Formula, Symmetry, Theory, Result
CsHfNa2O4Tl, Ima2, r²SCAN+rVV10, elastic shear modulus 13 GPa; Young's modulus (Y) 33 GPa
YGaC, Cmcm, r²SCAN, bulk modulus B 109 GPa